First-principles data

Fe1 Li1 N2 Sr2 in P42/mnm by r2SCAN → maximum local moment m_max 2.44 μB, μ0M 0.00 T, energetic preference for ferromagnetism over the lowest-lying alternative ordering -3 meV per magnetic atom
B2 Mo1 O6 in C2 by r2SCAN → magnetic moment 0.00 μ_B/atom
Ba1 In1 N5 Nb2 in Pna21 by r2SCAN → volume 17.6 Å³/atom
Ti4NiBe3 in Im-3m by r2SCAN → maximum local moment m_max 0.81 μB, μ0M 0.25 T, magnitude of the spin polarisation of the Fermi-level density of states 36 %, energetic preference for ferromagnetism over the lowest-lying alternative ordering 61 meV per magnetic atom
Fe2 Mn3 Ni4 O16 Si3 in R3m by r2SCAN → shear modulus 83 GPa, E 219 GPa
Ag1 F2 Mn1 O4 Sb1 in P21/c by r²SCAN+U+rVV10 → maximum local moment m_max 2.60 μB, μ0M 0.32 T, energetic preference for ferromagnetism over the lowest-lying alternative ordering 1 meV per magnetic atom
Mg2 O3 Sr1 in Immm, (011) facet by r²SCAN+rVV10 → γ_surf 1.42 J/m^2
Ir1 Mn2 Pt1 in P4/mmm, (100) facet by r2SCAN → γ_surf 2.36 J/m^2
Co2 Ir1 O4 in C2/m by r²SCAN+U → formation energy from the elements -1.01 eV/atom
Cr2CuAs2 in P3m1 by r²SCAN+rVV10 → volume 15.6 Å³/atom
Cu1 H1 K2 Mn2 S4 in C2/m by r2SCAN → calculated density 3.05 g cm⁻³, cohesive energy (E_coh) 3.60 eV/atom
Mg3 O4 V1 in P2/c by HSE06 → formation energy from the elements -2.72 eV/atom
In2 Nb1 O5 in Pc by r2SCAN → formation energy from the elements -2.23 eV/atom
Sn1 Sr3 in P63/m by the RPA on formation and cohesion (on r²SCAN's orbitals) → RPA cohesive energy 2.43 eV/atom
TlAgHg2Te4 in I-42m by r²SCAN+rVV10 → shear modulus 12 GPa, E 34 GPa
Be4 Ti1 V1 in F-43m by r2SCAN → K0 137 GPa